Calculated properties

compound  symmetry  method  result
GaAl2Sb3  Imm2  PET-OMat-S (machine-learned potential)  orientation-averaged phonon thermal conductivity at room temperature 28.51 W/(m K); directionally averaged lattice thermal conductivity at room temperature without isotope scattering 28.95 W/(m K)
Cd5HgSe4Te2  P3m1  HSE  calculated Eg^dir 0.583 eV